HSEsol run on tetragonal ZrNi2Si2 in I4/mmm, tetragonal finished: N(E) within ~0.2 eV of E_F = 0.355 states/eV per atom